First-principles data

r2SCAN+SOC run on orthorhombic SnAlTa in Imma (remark: doubtful: the cell and its end members may not have kept one structure) finished: energy relative to the composition-weighted average of TaSn2 and TaAl2 in their I4/mcm forms = 21.62 meV atom⁻¹
PET-OMat-S (machine-learned potential) run on orthorhombic Sn3AlTa2 in Fmm2 (remark: doubtful: the cell and its end members may not have kept one structure) finished: energy relative to the composition-weighted average of TaSn2 and TaAl2 in their I4/mcm forms = 54.26 meV atom⁻¹